Computed values

## reactant adduct in the vapor-phase ligand-exchange step CuCl + GeH4 → CuH + GeH3Cl, singlet
ωB97M-V//ωB97X-D3(BJ) results
remark: not checked against measurements
enthalpy at 298 K relative to the separated reactants: -86.3 kJ/mol